DFT results

formula & system & method & remark & initial-state Ga 1s binding-energy shift (relative to its element's mean in the defect-free film) [eV] & initial-state Ga 1s binding-energy shift (relative to the same atom without the defect) [eV] \\
\hline
reduced-density amorphous InGaZnO$_{4}$ (ρ = 5.24 g cm⁻³) & Ga atom (bonded to 4 O; 3.42 Å from the defect) at an O vacancy holding two H (charge +2; as one H on metal and a hydroxyl; the missing O was bonded to 2 Ga and 2 Zn; nearest metals Ga at 1.8 Å, Ga at 1.9 Å, Zn at 2.6 Å, Zn at 3.4 Å and Zn at 3.6 Å) & r²SCAN & not checked against measurements; a learned potential made the glass; includes a lasting rearrangement of the glass; without the cell's charged background, about 0.2 eV higher per unit of positive charge; with the core hole its sign may differ & -0.47 & -0.14 \\